{"compound": "Al7Y3Zn2", "space_group": "R-3m", "system": "neutral missing Y atom (VY) (20-fold site), 48 atoms per supercell", "method": "DFT-r2SCAN", "mean outward shift of the defect site's first shell of neighbours [Å]": -0.034, "largest shift of a host atom [Å]": 0.212}
{"compound": "SnTe8Ti4", "space_group": "I-4m2", "system": "neutral Te-on-Ti antisite defect (TeTi), 26 atoms per supercell", "method": "DFT-r2SCAN", "mean outward shift of the defect site's first shell of neighbours [Å]": 0.228, "largest shift of a host atom [Å]": 0.861}
{"compound": "Mn2Pd7Sn3", "space_group": "I4/mmm", "system": "neutral missing Pd atom (VPd) (next to 8 Pd and 6 Sn), 24 atoms per supercell", "method": "DFT-r2SCAN", "mean outward shift of the defect site's first shell of neighbours [Å]": -0.026, "largest shift of a host atom [Å]": 0.051}
{"compound": "C3Ge10Si3", "space_group": "P3m1", "system": "neutral missing Si atom (VSi) (next to 4 Ge), 48 atoms per supercell", "method": "DFT-r2SCAN", "remark": "doubtful: a label or description may not fit the structure that was computed", "mean outward shift of the defect site's first shell of neighbours [Å]": -0.554}
{"compound": "Au2Mg4Sn", "space_group": "R-3m", "system": "neutral Mg-on-Au antisite defect (MgAu), 28 atoms per supercell", "method": "DFT-r2SCAN", "mean outward shift of the defect site's first shell of neighbours [Å]": 0.156, "largest shift of a host atom [Å]": 0.326}
{"compound": "Cd2Hg2Se3Te", "space_group": "P1", "system": "neutral missing Se atom (VSe) (site 3 of 3), 32 atoms per supercell", "method": "DFT-r2SCAN", "mean outward shift of the defect site's first shell of neighbours [Å]": -0.096, "largest shift of a host atom [Å]": 0.897}
{"compound": "AgZn2Zr3", "space_group": "P4/mmm", "system": "neutral missing Zn atom (VZn), 24 atoms per supercell", "method": "DFT-r2SCAN", "mean outward shift of the defect site's first shell of neighbours [Å]": -0.069, "largest shift of a host atom [Å]": 0.086}
{"compound": "L21 AlCo2Hf", "system": "neutral Co-on-Al antisite defect (CoAl), 32 atoms per supercell", "method": "DFT-r2SCAN", "mean outward shift of the defect site's first shell of neighbours [Å]": 0.003, "largest shift of a host atom [Å]": 0.015}
{"compound": "C3GeSi3Sn", "space_group": "C2", "system": "neutral Si-on-Sn antisite defect (SiSn), 32 atoms per supercell", "method": "DFT-HSE06", "mean outward shift of the defect site's first shell of neighbours [Å]": -0.219, "largest shift of a host atom [Å]": 0.262}
{"compound": "AgCo4Nb", "space_group": "F-43m", "system": "neutral Nb-on-Co antisite defect (NbCo), 24 atoms per supercell", "method": "DFT-r2SCAN", "mean outward shift of the defect site's first shell of neighbours [Å]": 0.062, "largest shift of a host atom [Å]": 0.095}
{"compound": "Al5As2Ga2Sb5", "space_group": "R3m", "system": "neutral As-on-Ga antisite defect (AsGa) (next to 4 Sb), 42 atoms per supercell", "method": "DFT-r2SCAN", "mean outward shift of the defect site's first shell of neighbours [Å]": 0.128, "largest shift of a host atom [Å]": 0.225}
{"compound": "AsGa4PSb2", "space_group": "Pmm2", "system": "neutral missing Sb atom (VSb), 32 atoms per supercell", "method": "DFT-r2SCAN", "mean outward shift of the defect site's first shell of neighbours [Å]": -0.465, "largest shift of a host atom [Å]": 0.712}
{"compound": "Mo2IrRh5", "space_group": "Amm2", "system": "neutral Mo-on-Rh antisite (site 2 of 3), 32-atom cell", "method": "DFT-r2SCAN", "mean outward shift of the defect site's first shell of neighbours [Å]": -0.001, "largest shift of a host atom [Å]": 0.020}
{"compound": "ordered Hg0.6Zn0.4Te", "space_group": "Cm", "system": "neutral missing Hg atom (VHg) (site 1 of 3), 30 atoms per supercell", "method": "DFT-r2SCAN", "mean outward shift of the defect site's first shell of neighbours [Å]": -0.263, "largest shift of a host atom [Å]": 0.304}
{"compound": "AgHf3Pd12", "space_group": "P4/mmm", "system": "neutral missing Pd atom (VPd) (site 2 of 5), 32 atoms per supercell", "method": "DFT-r2SCAN", "mean outward shift of the defect site's first shell of neighbours [Å]": -0.015, "largest shift of a host atom [Å]": 0.025}
{"compound": "NiPtSi2Ti2", "space_group": "R3m", "system": "neutral Pt-on-Ti antisite defect (PtTi) (10-fold site), 24 atoms per supercell", "method": "DFT-r2SCAN", "mean outward shift of the defect site's first shell of neighbours [Å]": 0.016, "largest shift of a host atom [Å]": 0.151}
{"compound": "C2Ti3Zn", "space_group": "P6_3/mmc", "system": "neutral missing Zn atom (VZn), 48 atoms per supercell", "method": "DFT-r2SCAN", "mean outward shift of the defect site's first shell of neighbours [Å]": -0.004, "largest shift of a host atom [Å]": 0.056}
{"compound": "HfSn2Pt2S10", "space_group": "P3m1", "system": "neutral S vacancy (site 10 of 10), 45-atom cell", "method": "r2SCAN+rVV10", "mean outward shift of the defect site's first shell of neighbours [Å]": 0.298, "largest shift of a host atom [Å]": 0.320}
{"compound": "Fe4Mo", "space_group": "I4/m", "system": "neutral Fe-on-Mo antisite defect (FeMo), 25 atoms per supercell", "method": "DFT-PBEsol", "mean outward shift of the defect site's first shell of neighbours [Å]": -0.028, "largest shift of a host atom [Å]": 0.040}
{"compound": "In8P3As5", "space_group": "R3m", "system": "neutral P vacancy (site 1 of 3), 48-atom cell", "method": "DFT-r2SCAN", "mean outward shift of the defect site's first shell of neighbours [Å]": -0.195, "largest shift of a host atom [Å]": 0.632}
{"compound": "Au8BiCu4", "space_group": "C2/m", "system": "neutral missing Au atom (VAu) (site 2 of 4), 26 atoms per supercell", "method": "DFT-r2SCAN", "mean outward shift of the defect site's first shell of neighbours [Å]": -0.069, "largest shift of a host atom [Å]": 0.603}
{"compound": "NiPdPt6", "space_group": "P4/mmm", "system": "neutral missing Pt atom (VPt) (next to 4 Ni and 8 Pt), 32 atoms per supercell", "method": "DFT-r2SCAN", "mean outward shift of the defect site's first shell of neighbours [Å]": -0.077, "largest shift of a host atom [Å]": 0.082}
{"compound": "TiPd4", "space_group": "I4/m", "system": "neutral Ti vacancy, 30-atom cell", "method": "DFT-r2SCAN", "mean outward shift of the defect site's first shell of neighbours [Å]": 0.002, "largest shift of a host atom [Å]": 0.034}
{"compound": "N2Zr5", "space_group": "P-1", "system": "neutral missing N atom (VN), 28 atoms per supercell", "method": "DFT-r2SCAN", "mean outward shift of the defect site's first shell of neighbours [Å]": 0.060, "largest shift of a host atom [Å]": 0.091}